Computed values

Li5InBr8 in F-43m was studied in r2SCAN+rVV10, where its cell volume per atom equals 24.8 Å³ per atom. TcGaSr₂O₆ in Fm3̄m, no. 225 was studied in r²SCAN, where its real part of the dielectric constant at a wavelength of 633 nm equals 4.5 and its imaginary relative permittivity (2nk) at 633 nm equals 0.08. Within r²SCAN, Sn₂In₂Mg in P4/mbm, no. 127 is found to have a magnitude of C_Q(In) of 76.1 MHz, a highest pure quadrupole resonance frequency of indium of 12.1 MHz, a main component V_zz of the EFG tensor at Sn of -9.27 ×10²¹ V/m² and an EFG asymmetry (Sn) of 0.26. Within r²SCAN, RuFeTaSc in P4mm, no. 99 is found to have a worst-axis ρ_0λ of 30.5 ×10⁻¹⁶ Ω m². Co₄MnTi₅ in P4/mmm, no. 123 was studied in r²SCAN, where its main component V_zz of the EFG tensor at Mn equals 2.20 ×10²¹ V/m², its EFG asymmetry (Mn) equals 0.00, its magnitude of C_Q(Mn) equals 17.6 MHz and its highest pure quadrupole resonance frequency of manganese equals 5.27 MHz. Within r²SCAN, Ga₁₂Pd₆Ca in R3̄m, no. 166 is found to have an unscreened Drude plasma energy of 2.85 eV, a smallest eigenvalue of the unscreened plasma frequency tensor of 2.78 eV, a lowest plasmon frequency of 14.52 eV, a quasi-static Q_LSPR (−ε_1/ε_2) at 633 nm of 0.24, a percentage of solar radiation absorbed by an opaque slab of 35 % and a visible transmittance T_vis at a film thickness of 10 nm of 15 %. RhPdCo₂Se₆ in R3, no. 146 was studied in HSE, where its largest magnitude of the magnetisation integrated over one Co-centred atomic sphere equals 1.07 μB and its largest magnitude of the magnetisation integrated over one Se-centred atomic sphere equals 0.12 μB. Within r2SCAN+rVV10, ZnCdMg₂Se₄ in I4̄2m, no. 121 is found to have a formation enthalpy of -1.11 eV/atom. Within r²SCAN, PaSi₂ in P6/mmm, no. 191 is found to have an unscreened Drude plasma energy of 4.78 eV, a smallest eigenvalue of the unscreened plasma frequency tensor of 3.65 eV, a lowest plasmon frequency of 16.68 eV, a quasi-static Q_LSPR (−ε_1/ε_2) at 633 nm of 0.17, a percentage of solar radiation absorbed by an opaque slab of 40 % and a visible transmittance T_vis at a film thickness of 10 nm of 30 %. BiCa₄As₂ in I4̄2d, no. 122 was studied in r2SCAN+rVV10, where its unscreened Drude plasma energy equals 1.90 eV, its lowest plasmon frequency equals 13.54 eV, its percentage of solar radiation absorbed by an opaque slab equals 68 %, its visible transmittance T_vis at a film thickness of 10 nm equals 69 %, its width of the hyperbolic region equals 0.00 eV and its mean interband ε″ (800–2500 nm) equals 11. Within r²SCAN, AgCu₂Sc₃ in P4/mmm, no. 123 is found to have a cell volume per atom of 17.9 Å³ per atom. Within r2SCAN shifted to the HSE06 gap, CdNaKO₂ in C2/m, no. 12 is found to have a refractive index at 3° from [001] at a wavelength of 589 nm of 1.83, a refractive index at 589 nm nearly normal to the bc plane of 2.04 and an index of refraction along b at a wavelength of 589 nm of 2.12. Within r²SCAN, Al₃Ni₂Ti in P4/mmm, no. 123 is found to have an imaginary dielectric function ε_2 (interband only) at 0.5 eV of 55, an imaginary dielectric function ε_2 (interband only) at 0.75 eV of 38, an imaginary dielectric function ε_2 (interband only) at 1 eV of 34, an imaginary dielectric function ε_2 (interband only) at 1.25 eV of 26, an imaginary dielectric function ε_2 (interband only) at 1.5 eV of 20 and an imaginary dielectric function ε_2 (interband only) at 2 eV of 19. Sc₂AgKBr₈ in P2/m, no. 10 was studied in r2SCAN+rVV10, where its m_h* at 6° from [101] equals 0.64 m_e, its m*_h,b equals 3.4 m_e and its m_h* at 2° from [101̄] equals 16 m_e. GaNbTaB in P3̄m1, no. 164 was studied in r²SCAN, where its C_abs/V of a small sphere in water (400–700 nm) equals 11 μm²/μm³ and its C_abs/V of a small sphere in water (700–1350 nm) equals 5.2 μm²/μm³. Within r²SCAN, ZnSrTeO₅ in C2/c, no. 15 is found to have an electron effective mass along a direction 12° from [001] of 0.40 m_e and an electron effective mass perpendicular to that direction of 0.36 m_e.